Formula; Space group; System; Functional; Remark; Result
Sr8Pt2PdAu; P-1; -; GGA-PBEsol; -; "density of states within about 0.4 eV of the Fermi level 0.582 states/eV per atom; shear modulus (Hill average) 7.43 GPa; Young's modulus (Hill average) 19.62 GPa; highest zone-centre vibration of the computed cell 129.1 cm⁻¹; energy of mixing from Sr4PtPd and Sr4PtAu in the C2/m structure 0.455 meV/atom; Poisson's ratio (Hill average) 0.320"
SrCuAl3; Fmm2; -; r²SCAN+SOC; -; density of states within about 0.4 eV of the Fermi level 0.359 states/eV per atom
La4SnSe2S; I4/mmm; -; GGA-PBEsol; -; "density of states within about 0.4 eV of the Fermi level 0.474 states/eV per atom; shear modulus (Hill average) 36.25 GPa; Young's modulus (Hill average) 92.66 GPa; elastic constant C11 168.4 GPa; elastic constant C12 17.65 GPa; elastic constant C13 17.96 GPa"
Mg3ZnSi2; Pn-3m; -; GGA-PBEsol; -; "density of states within about 0.4 eV of the Fermi level 0.177 states/eV per atom; shear modulus (Hill average) 38.07 GPa; Young's modulus (Hill average) 94.20 GPa; highest zone-centre vibration of the computed cell 346.3 cm⁻¹; energy of mixing from Mg2Si and Zn2Si in the Fm-3m structure 22.44 meV/atom; Poisson's ratio (Hill average) 0.237"
Sc3GaO; Pm-3m; -; r²SCAN; -; density of states within about 0.4 eV of the Fermi level 0.629 states/eV per atom
Nb2Se; P4/nmm; -; HSE06+D3(BJ); -; density of states within about 0.4 eV of the Fermi level 0.395 states/eV per atom
SiGe7; R3; -; GFN1-xTB (tight binding); -; "density of states within about 0.4 eV of the Fermi level 0.230 states/eV per atom; highest zone-centre vibration of the computed cell 296.2 cm⁻¹; energy of mixing from Si and Ge in the Ia-3 structure -23.23 meV/atom"
Pt4Pd6LiAg; I4/mmm; -; BEEF-vdW; -; density of states within about 0.4 eV of the Fermi level 1.361 states/eV per atom
Ta2VCN2; Ama2; -; GGA-PBEsol; -; "density of states within about 0.4 eV of the Fermi level 0.301 states/eV per atom; shear modulus (Hill average) 161.2 GPa; Young's modulus (Hill average) 409.7 GPa; Poisson's ratio (Hill average) 0.271; longitudinal speed of sound in a polycrystal 6.632 km/s; transverse speed of sound in a polycrystal 3.717 km/s"
Zr8LiPdAg2; I4/mmm; -; GGA-PBEsol; -; density of states within about 0.4 eV of the Fermi level 0.745 states/eV per atom
Tl3InP2Bi2; C2; -; r²SCAN; -; "density of states within about 0.4 eV of the Fermi level 0.122 states/eV per atom; highest zone-centre vibration of the computed cell 288.3 cm⁻¹; energy of mixing from In2PBi and Tl2PBi in the I-42d structure 2.38 meV/atom"
Ba2MgCd3Ge4; C222; -; HISS; -; "density of states within about 0.4 eV of the Fermi level 0.204 states/eV per atom; energy of mixing from BaMg2Ge2 and BaCd2Ge2 in the I4/mmm structure -6.829 meV/atom"
Ta2V2WRu; P4mm; -; r²SCAN; -; "density of states within about 0.4 eV of the Fermi level 0.639 states/eV per atom; highest zone-centre vibration of the computed cell 310.1 cm⁻¹; energy of mixing from Ta4WRu and V4WRu in the P4/mmm structure 26.46 meV/atom"
CuIn2Sn2; Fmm2; -; GGA-PBEsol; -; "density of states within about 0.4 eV of the Fermi level 0.459 states/eV per atom; highest zone-centre vibration of the computed cell 142.8 cm⁻¹"
Ti6Nb3NiPd2; Cmmm; -; GGA-PBEsol; -; density of states within about 0.4 eV of the Fermi level 1.014 states/eV per atom
La2W4Pb3SiC2; I4mm; -; r²SCAN; -; "density of states within about 0.4 eV of the Fermi level 0.525 states/eV per atom; highest zone-centre vibration of the computed cell 661.4 cm⁻¹"
VMo2AlC2; P6_3/mmc; same cell size and shape as TiMo2AlC2; r²SCAN; -; density of states within about 0.4 eV of the Fermi level 0.623 states/eV per atom
CrCo2GaC; P4/mmm; -; DFT-LDA; -; "density of states within about 0.4 eV of the Fermi level 0.923 states/eV per atom; spin polarisation near the Fermi level -22.95 %; largest spin moment on one atom 1.125 μB"
HfNbTa2Ge2; Cmcm; -; optB88-vdW; -; density of states within about 0.4 eV of the Fermi level 0.485 states/eV per atom
CaHf2Ir2; Fmmm; -; HSE; -; density of states within about 0.4 eV of the Fermi level 0.503 states/eV per atom
Ti4NiPd; P4/mmm; -; HSE03; -; density of states within about 0.4 eV of the Fermi level 0.616 states/eV per atom
TiNbC; Cm; -; DFT-LDA; -; density of states within about 0.4 eV of the Fermi level 0.735 states/eV per atom
TaNb2V3Mn6; Cmmm; -; GGA-PBEsol; doubtful: it relaxed to a cell whose proportions differ from the given one's by over 8%; "density of states within about 0.4 eV of the Fermi level 0.527 states/eV per atom; shear modulus (Hill average) 104.1 GPa; Young's modulus (Hill average) 274.3 GPa; highest zone-centre vibration of the computed cell 350.4 cm⁻¹; energy of mixing from NbVMn2 and TaVMn2 in the P4/mmm structure 0.444 meV/atom; Poisson's ratio (Hill average) 0.318"
Cu3C; R-3c; same cell size and shape as Ni3C; r²SCAN; -; density of states within about 0.4 eV of the Fermi level 0.474 states/eV per atom
ScS; P6_3/mmc; -; r²SCAN-L; -; density of states within about 0.4 eV of the Fermi level 0.631 states/eV per atom
Ca4Pd4ZnAg; C2/m; -; HSE; -; density of states within about 0.4 eV of the Fermi level 0.311 states/eV per atom
Sc8Zr2ZnHg; I4/mmm; -; WC; -; density of states within about 0.4 eV of the Fermi level 1.418 states/eV per atom
Au4InPd7; P-43m; -; r²SCAN; -; "density of states within about 0.4 eV of the Fermi level 1.071 states/eV per atom; highest zone-centre vibration of the computed cell 190.6 cm⁻¹"
W4V2CN5; P3m1; -; DFT-LDA; -; density of states within about 0.4 eV of the Fermi level 0.513 states/eV per atom
spinel MgTi2O4; -; biaxially strained by +1% in the (110) plane; GFN1-xTB (tight binding); -; "density of states within about 0.4 eV of the Fermi level 1.124 states/eV per atom; energy relative to the unstrained cell 1.234 meV/atom; mean in-plane stress, positive in tension 1.870 GPa"
Sc8CoIr; P-1; -; vdW-DF3-opt1; -; "density of states within about 0.4 eV of the Fermi level 1.144 states/eV per atom; energy of mixing from Sc4Co and Sc4Ir in the I4/m structure -0.178 meV/atom"
4Hb-TaS2; -; biaxially strained by +1% in the (0001) plane; optB86b-vdW; -; "density of states within about 0.4 eV of the Fermi level 0.538 states/eV per atom; energy relative to the unstrained cell 2.618 meV/atom; mean in-plane stress, positive in tension 2.315 GPa"